NiZn$_{13}$(100) surface (C2/m, no. 12), 10.4 Å film by DFT-r2SCAN → work function 4.54 eV
Pt$_3$Cu$_5$ (Cmmm, no. 65), Li substitutional on Cu (Li$_\text{Cu}$) (site 1 of 3), 1 in 20 by r²SCAN+SOC (remark: doubtful: it includes the strain energy of another functional's geometry) → substitution energy -0.47 eV
Y2Mn3NiSi4 (P-4m2) by vdW-DF2 → density of states within about 0.4 eV of the Fermi level 0.693 states/eV per atom, spin polarisation near the Fermi level -13.13 %, largest spin moment on one atom 2.098 μB
TaMoSe$_4$ (Pmma, no. 51), atomically thin sheet, 1 layer by vdW-DF2 → work function 5.86 eV